| crystal | symmetry | method | result |
|---|---|---|---|
| TaIr3PtAu | C2/m | r2SCAN | net moment 0.00 μB/atom |
| Sc3Ti3C5 | Cm | PBEsol | shear modulus 124 GPa; Young's modulus 295 GPa |